First-principles data

At the PET-OMAD-S (machine-learned potential) level, Ti4PtSe10 (P-3m1) (remark: doubtful: it includes the strain energy of another functional's geometry) shows a formation energy from the elements of -0.98 eV per atom.

At the optPBE-vdW level, FeCdGa₅ (Ama2) shows a formation energy from the elements of 0.04 eV per atom.

At the r2SCAN level, AgCd₂AlSe₄ (P1) (P1 order with 50% unlike pairs) shows a formation energy from the elements of -0.69 eV per atom.

According to SCAN, InGaPAs (Pmn2₁) has a formation energy from the elements of -0.36 eV per atom.

At the SevenNet-l3i5 (machine-learned potential) level, W5S6 (P-31c) shows a formation energy from the elements of -0.14 eV per atom.

According to PBEsol, CuAlO₂ (I-42d) has a formation energy from the elements of -1.90 eV per atom.

According to SCAN, HfZrAg (P4/nmm) (remark: doubtful: it includes the strain energy of another functional's geometry) has a formation energy from the elements of -0.15 eV per atom.

At the BEEF-vdW level, Au6In2Bi (C2/m) shows a formation energy from the elements of -0.05 eV per atom.

According to PBEsol, LiS (F-43m) has a formation energy from the elements of -0.28 eV per atom.

At the r2SCAN level, Be₂Si₂P₃As (Pm) (P1 order with 50% unlike pairs) shows a formation energy from the elements of -0.33 eV per atom.

According to r2SCAN, ordered PbSe₀.₅Te₀.₅ (P-3m1) has a formation energy from the elements of -0.45 eV per atom.

According to rVV10, ZnHg₃STe₃ (R3m) (remark: doubtful: it includes the strain energy of another functional's geometry) has a formation energy from the elements of -0.14 eV per atom.

At the SevenNet-l3i5 (machine-learned potential) level, TlAu₂Sb (P4/mmm) shows a formation energy from the elements of 0.00 eV per atom.

According to SevenNet-0 (machine-learned potential), W₂Ru₇Co₃ (Pm) has a formation energy from the elements of 0.05 eV per atom.

In the lab, NiSi (Pnma) shows a formation enthalpy of -0.442 eV/atom (298 K). According to SevenNet-l3i5 (machine-learned potential), NiSi (C2/c) has a formation energy from the elements of -0.33 eV per atom.

At the PBEsol level, Nb9Ir (C2/m) shows a formation energy from the elements of -0.18 eV per atom.

According to PBEsol, Hf₄AlC₂As (P-6m2) has a formation energy from the elements of -0.89 eV per atom.

At the PBEsol level, KZnBi (P4/nmm) shows a formation energy from the elements of -0.25 eV per atom.

At the HSE06 level, MnCo₄Fe₄ (I4/mmm) (remark: doubtful) shows a formation energy from the elements of -0.03 eV per atom.

According to SevenNet-0 (machine-learned potential), WMo₄Ni (P3m1) has a formation energy from the elements of 0.05 eV per atom.

According to r2SCAN, Al5PBi2Sb2 (I-4m2) has a formation energy from the elements of -0.19 eV per atom.

At the PBEsol level, PtSiGe (Imma) shows a formation energy from the elements of -0.41 eV per atom.

According to r2SCAN, V2WRu3Si3 (Amm2) has a formation energy from the elements of -0.41 eV per atom.

According to r2SCAN, MoTiGaC (P-3m1) has a formation energy from the elements of -0.55 eV per atom.

At the rev-vdW-DF2 level, Si₂BiO₃ (Cmcm) shows a formation energy from the elements of -1.09 eV per atom.

According to BEEF-vdW, Rb₃NbTe₄ (I-43m) has a formation energy from the elements of -0.82 eV per atom.

At the BLYP level, Mn₆FeGaO₂ (Fm-3m) (remark: doubtful: it includes the strain energy of another functional's geometry) shows a formation energy from the elements of -0.42 eV per atom.

According to PBEsol, Y4PtNi3 (I4/mmm) has a formation energy from the elements of -0.56 eV per atom.

According to SevenNet-l3i5 (machine-learned potential), Cu₂CdS₄ (I4₁/a) (remark: doubtful: it relaxed to a cell whose proportions differ from the given one's by over 8%) has a formation energy from the elements of -0.12 eV per atom.

At the MS2 level, BaSrPb₂Se₄ (P2/m) (remark: doubtful: it includes the strain energy of another functional's geometry) shows a formation energy from the elements of -1.32 eV per atom.

According to N12, Ti₂SiGeO₈ (Pmma) (remark: doubtful: it includes the strain energy of another functional's geometry) has a formation energy from the elements of -2.55 eV per atom.

According to TPSS, Si₄CSn₃ (R3m) (remark: doubtful: it includes the strain energy of another functional's geometry) has a formation energy from the elements of 0.58 eV per atom.